## CaC8O4F4·4H2O in P2_1/m, no. 11
r²SCAN+rVV10 shifted to the HSE06 gap results
n(0): 1.68
optical dielectric constant: 2.83
RI at 589 nm: 1.72
long-wavelength birefringence: 0.242
Δn at 589 nm: 0.275
Abbe value: 27

## Sc2Te3 in Fdd2, no. 43
r²SCAN+rVV10 shifted to the HSE06 gap results
n(0): 3.45
optical dielectric constant: 11.9
RI at 589 nm: 3.61
long-wavelength birefringence: 0.544
Δn at 589 nm: 0.769
photon energy hν at the 1 per micron onset of direct absorption: 0.99 eV

## Na2AgAsS4 in I-4, no. 82
r²SCAN+rVV10 shifted to the HSE06 gap results
n(0): 2.27
optical dielectric constant: 5.15
RI at 589 nm: 2.44
long-wavelength birefringence: 0.138
Δn at 589 nm: 0.190
photon energy hν at the 1 per micron onset of direct absorption: 2.45 eV

## CaCuF6 in P-1
r²SCAN shifted to the HSE06 gap results
n(0): 1.91
optical dielectric constant: 3.66
RI at 589 nm: 2.18
long-wavelength birefringence: 0.184
Δn at 589 nm: 0.235
photon energy hν at the 1 per micron onset of direct absorption: 2.16 eV

## LaGdZn2As2O2 in P4mm, no. 99
r²SCAN shifted to the HSE06 gap results
n(0): 2.97
optical dielectric constant: 8.84
RI at 589 nm: 3.32
long-wavelength birefringence: 0.174
Δn at 589 nm: 0.297
photon energy hν at the 1 per micron onset of direct absorption: 2.44 eV

## Ba2Ag2Te3 in C2/m, no. 12
r²SCAN+rVV10 shifted to the HSE06 gap results
n(0): 2.70
optical dielectric constant: 7.28
RI at 589 nm: 3.10
long-wavelength birefringence: 0.112
Δn at 589 nm: 0.176
photon energy hν at the 1 per micron onset of direct absorption: 2.17 eV

## KNa3RuO5 in C2/m, no. 12
r²SCAN shifted to the HSE06 gap results
n(0): 1.95
optical dielectric constant: 3.81
RI at 589 nm: 2.10
long-wavelength birefringence: 0.252
Δn at 589 nm: 0.393
photon energy hν at the 1 per micron onset of direct absorption: 2.67 eV

## Ga2(SO4)(TeO3)(OH)2 in P2_1/m, no. 11
r²SCAN+rVV10 shifted to the HSE06 gap results
n(0): 1.79
optical dielectric constant: 3.19
RI at 589 nm: 1.81
long-wavelength birefringence: 0.078
Δn at 589 nm: 0.086
Abbe value: 44